formula & space group & method & remark & result \\
\hline
CdMgTe$_2$ & I-42d, no. 122 & r2SCAN + SOC & - & Δ$_{SO}$ 0.83 eV; VB spin splitting 0.00 meV; spin-splitting energy ΔE (CB) 0.00 meV \\
Pt$_2$CaO$_4$ & P4$_2$/mmc, no. 131 & DFT (r2SCAN) & - & avg. Bader charge (Ca) 1.61 e; avg. Bader charge (Pt) 1.10 e; avg. Bader charge (O) -0.95 e \\
BiIn$_8$Ca$_2$ & P4/mmm, no. 123 & DFT (r2SCAN) & - & unsigned quadrupole coupling constant (QCC) of Bi 353 MHz; Bi NQR frequency ν$_{NQR}$ (highest line) 58.8 MHz \\
C$_{16}$H$_{38}$Cl$_2$CuN$_6$O$_8$ & P-1, no. 2 & r2SCAN+rVV10 & - & unsigned quadrupole coupling constant (QCC) of Cl 0.980 MHz; Cl NQR frequency ν$_{NQR}$ (highest line) 0.528 MHz \\
Ag$_3$CsSe$_2$ & P-3m1, no. 164 & r2SCAN+rVV10 & - & hull distance 56 meV per atom; cohesive energy (E$_{coh}$) 3.09 eV atom⁻¹; theoretical density 5.42 g cm⁻³ \\
HfTiPd2Cu2Al2 & P-4m2 & DFT (r2SCAN) & metallic, and in good metals electrons carry most of the heat & electronic heat conductivity λ$_e$ at 300 K by the Wiedemann–Franz–Lorenz law 18 W/(m K); bulk/shear modulus ratio 3.44; longitudinal speed of sound 5.06 km s⁻¹; transverse sound velocity 2.32 km s⁻¹; average sound speed v$_{avg}$ 2.61 km s⁻¹; θ$_D$ 316 K; minimum lattice contribution to the thermal conductivity 0.89 W/(m K) \\
In$_2$ScF$_6$ & P-1, no. 2 & DFT (r2SCAN) & - & K$_0$ 37 GPa \\
Fe$_4$MoMg & F-43m, no. 216 & DFT (r2SCAN) & - & imaginary dielectric function ε$_2$ (interband only) at 3 eV 18; imaginary dielectric function ε$_2$ (interband only) at 5 eV 7.6 \\